Simulation summary

Compound  Case  Theory  Remark  Core-level F 1s binding energy (from the valence band maximum of Ge, calibrated to one measured line) [eV]
Ge(001) with an overlayer of HfO2  added F atom (bonded to 1 Ge at 1.82 Å and 1 Hf at 2.43 Å with an angle of 156°; 0.7 Å into the amorphous HfO2 from the interface) at a Ge dangling bond (backed by three Ge) with added F (charge 0; at the interface) in a stack  PBEsol ΔSCF on HSE06 geometries  atoms' shifts narrowly missed their lab check; one small model of the interface  685.06